Calculated properties

| compound | symmetry | method | result |
|---|---|---|---|
| GaMnNi6 | #187 | PBEsol+DMFT | largest long-lived d-shell local moment in the paramagnetic state 3.521 Bohr magnetons; largest instantaneous d-shell magnetic moment 3.688 Bohr magnetons |
| As2CuHgLu | #156 | PET-MAD-S 1.6 (machine-learned potential) | elastic tensor component C44 22.51 GPa; Poisson's ratio (Hill) 0.311; longitudinal acoustic velocity (polycrystalline average) 3.404 km s⁻¹; polycrystalline shear wave velocity 1.783 km s⁻¹; θ_D from elastic constants 212.3 K |